First-principles data

formula & symmetry & case & method & remark & result & experiment \\
\hline
Al$_2$Ca$_2$Se$_5$ & P$\bar{3}$m1 & biaxial ε$_∥$ = +1%, (0001) plane & r2SCAN+D3(BJ) & - & lowest zone-centre optic mode frequency (negative when imaginary) 39.33 cm⁻¹ & - \\
AlAsIn$_2$Sb$_2$ & Imm2 & - & hybrid DFT (HSE06) & - & a 4.412 angstrom; lattice parameter b 4.441 angstrom; unit-cell parameter c 18.80 angstrom; mass density 5.186 g/cm³; average nearest-neighbor distance ⟨d$_{NN}$⟩ 2.673 angstrom; mean separation ⟨d⟩ between arsenic and its 4 closest neighbors 2.616 angstrom & - \\
Na2CoSnI6 & R3 & - & mTASK & - & net magnetization 0.30 μB per atom & - \\
AsCdNTh & R$\bar{3}$m & +1.5% strain along the [11$\bar{2}$0] axis, no transverse cell relaxation & r2SCAN+rVV10 & - & E$_{strained}$ − E$_{unstrained}$ 2.388 meV per atom; axial stress under uniaxial loading (tensile positive) 2.428 GPa & - \\
CaIn$_2$O$_6$Sn & R3 & +1.5% biaxial (10$\bar{1}$0) strain at constant perpendicular cell length & HISS & - & calculated smallest direct gap 4.121 eV & - \\
monoclinic O$_4$WZn & - & uniaxial strain ε = -1.2% along [001] & DFT (r2SCAN) & - & lowest zone-centre optic mode frequency (negative when imaginary) 87.41 cm⁻¹; relative permittivity ε$_r$ (electronic contribution, averaged over directions) 4.880; directionally averaged long-wavelength refractive index 2.209 & unstrained O4WZn (P2/c): refractive index = 2.2 \\
GeMg$_6$O$_8$ & Fm$\bar{3}$m & - & DFT-PBEsol & - & Hill-averaged shear modulus G$_H$ 104.8 GPa; aggregate Young's modulus Y (VRH) 252.4 GPa; elastic tensor component C$_{11}$ 256.8 GPa; elastic tensor component C$_{12}$ 85.08 GPa; elastic tensor component C$_{44}$ 119.7 GPa & - \\
Be$_2$S$_5$Te$_2$Zn$_5$ & R3m & - & DFT-PBEsol & doubtful: the gap is so narrow that the bands may be inverted & CBM effective mass 0.17 m_0 & - \\
VW3CN3 & Pmm2 & - & DFT (r2SCAN) & - & intrinsic resistivity at 300 K 20.6 micro-ohm cm & - \\
CoPSe & P213 & - & DFT-PBEsol & - & Δn (n$_e$ − n$_o$) 0.000 & - \\
delafossite CuInO$_2$ & - & applied [11$\bar{2}$0]–[1$\bar{1}$00] shear of +1.2% & GLLB-SC & - & calculated smallest direct gap 2.057 eV & - \\
Al$_2$BiLaO$_6$ & Imm2 & uniaxial strain ε = -3% along [100] & hybrid DFT (HSE06) & - & a 5.204 angstrom; lattice parameter b 7.609 angstrom; unit-cell parameter c 5.421 angstrom; mass density 7.702 g/cm³; average nearest-neighbor distance ⟨d$_{NN}$⟩ 1.972 angstrom; shortest Bi–neighbor distance in the first coordination shell 2.350 angstrom & - \\
Ir4Cu3 & R3 & at 20 GPa & DFT (LDA) & - & calculated band gap 0.00 eV & - \\
HfSe$_6$SnZr & P312 & biaxial ε$_∥$ = -1.5%, (0001) plane & PET-OMat-S+D3(BJ) (machine-learned potential) & - & atomic volume 24.5 Å³ per atom & - \\
GaI$_4$In$_2$Na & P2/m & - & WC & - & calculated band gap 1.27 eV & - \\
C$_5$Si$_4$Sn & Imm2 & - & vdW-DF3-opt1 & doubtful: it includes the strain energy of another functional's geometry & ΔH$_f$ -0.03 eV/atom & - \\
Cu$_2$GeMgSe$_4$ & I$\bar{4}$2m & - & PET-MAD-S 1.6 (machine-learned potential) & - & atomic volume 22.7 Å³ per atom & - \\
Co$_3$Nb$_2$O$_8$ & P$\bar{1}$ & - & hybrid DFT (HSE06) & - & ΔH$_f$ -2.23 eV/atom & - \\
Ba2Cu3AgO4 & C2/m & +2% uniaxial strain along [010] & hybrid DFT (HSE06) & - & calculated smallest direct gap 2.764 eV & - \\
Zr2MoAu & P4/mmm & - & r2SCAN+SOC & - & ΔH$_f$ -0.39 eV/atom & - \\
I$_6$Mg$_2$Zn & C2/m & - & PET-OMat-S+D3(BJ) (machine-learned potential) & - & Hill-averaged shear modulus G$_H$ 9.94 GPa; aggregate Young's modulus Y (VRH) 25.23 GPa; Poisson's ratio (Hill) 0.269 & - \\
CdMg$_2$O$_8$Pt$_2$Zn & Imm2 & - & DFT (r2SCAN) & - & static dielectric constant κ 9.7 & - \\
AgBaGa$_2$In & Imm2 & - & vdW-DF-cx & - & ΔH$_f$ -0.43 eV/atom & - \\
stannite Cu$_2$MgS$_4$Sn & - & - & hybrid DFT (HSE06) & - & calculated band gap 1.58 eV & band gap = 1.6 eV \\
ZrTiPt2Si2 & P-4m2 & - & PET-OMat-S (machine-learned potential) & - & atomic volume 18.1 Å³ per atom & - \\
CSnYZr & P$\bar{6}$m2 & keeping the ScZrSnC lattice & DFT-PBEsol & - & basal-plane ρ$_e$-ph at 300 K 11.62 micro-ohm cm; phonon resistivity ρ$_{ph}$ parallel to c at T = 300 K 99.62 micro-ohm cm; total EPC strength λ 0.219; electron MFP at 300 K 12.71 nm & - \\
SeZn & - & uniaxial strain ε = -1.5% along [001] & DFT-PBEsol & doubtful & relative permittivity ε$_r$ (electronic contribution, averaged over directions) 7.432; directionally averaged long-wavelength refractive index 2.726 & unstrained SeZn (F-43m): refractive index = 2.4 (at 2500 nm); unstrained SeZn (cubic, F-43m): electronic permittivity = 5.9 \\
FrAgCuPo2 & I-4m2 & - & rev-vdW-DF2 & - & DOS within ~0.2 eV of E$_F$ 0.445 states/eV per atom & - \\
BiLi$_2$S$_4$Sb & P2/m & - & DFT (r2SCAN) & - & a 6.695 angstrom; lattice parameter b 3.923 angstrom; unit-cell parameter c 6.794 angstrom; mass density 4.676 g/cm³; average nearest-neighbor distance ⟨d$_{NN}$⟩ 2.730 angstrom; conventional unit cell angle β 109.8 ° & - \\
Cd$_5$MgS$_3$Se$_3$ & P3m1 & - & GW (G0W0 from r2SCAN) & - & calculated band gap 2.05 eV & - \\
AsNb$_2$P & Pc & applied [100]–[010] shear of +3.6% & DFT (r2SCAN) & - & average nearest-neighbor distance ⟨d$_{NN}$⟩ 2.565 angstrom; shortest Nb–neighbor distance in the first coordination shell 2.549 angstrom; first-shell Nb bond distance (max.) 2.615 angstrom & - \\
Au$_2$Nb & Cmcm & - & hybrid DFT (HSE06) & - & calculated band gap 0.00 eV & - \\